First-principles data

## LaScCuNi3 (P3m1)
vdW-DF-cx results
remark: doubtful: it includes the strain energy of another functional's geometry
ΔE_mix vs. P6/mmm LaScCu4 and P6/mmm LaScNi4: 0.624 meV per atom